Computed values

In₄SiC₄ in P6₃mc, #186 was studied in PBEsol, where its ΔEf equals 0.88 eV atom⁻¹. Within LDA, PdCoIn₄ in P4/mmm, #123 (remark: doubtful: it includes the strain energy of another functional's geometry) is found to have a ΔEf of -0.20 eV atom⁻¹. Within HSE06, UCuSb in P6₃/mmc, #194 (remark: doubtful: it includes the strain energy of another functional's geometry) is found to have a ΔEf of -0.37 eV atom⁻¹. Within r2SCAN, AgCu₂Sn₅ in Cm, #8 is found to have a ΔEf of 0.16 eV atom⁻¹. C₁₈H₁₀Cl₂P₂ in P2₁/c, #14 was studied in r2SCAN+D3(BJ), where its ΔEf equals -0.02 eV atom⁻¹. TaV₂Ti₂Si₁₀ in I4/mmm, #139 was studied in optPBE-vdW (remark: doubtful: it includes the strain energy of another functional's geometry), where its ΔEf equals -0.25 eV atom⁻¹. Within r2SCAN, PbSn2ZnS4 in P2/m is found to have a ΔEf of -0.45 eV atom⁻¹. Pb₂HgSnS₄ in Pmm2, #25 was studied in r2SCAN, where its ΔEf equals -0.43 eV atom⁻¹.